Simulation summary

PET-MAD-S 1.6 (machine-learned potential) gives MoAl$_5$ [#167] an E − E(P321) of -0.02 meV/atom.